Calculated properties

formula & space group & system & functional & remark & result \\
\hline
(0 2 1)-oriented IrLiSi$_2$O$_6$ surface & No. 15 & - & r2SCAN & - & surface formation energy 1.40 J m⁻² \\
ordered Ga$_{0.75}$Al$_{1.25}$O$_3$ & No. 161 & - & r2SCAN & - & net spin moment 0.00 Bohr magnetons per atom \\
ThHf5N8 & P4332 & (100) surface & r2SCAN & may be polar & surface formation energy 1.90 J m⁻² \\
NbAg$_3$Se$_4$ & No. 215 & - & r2SCAN & - & average volume per atom 29.9 Å³/atom \\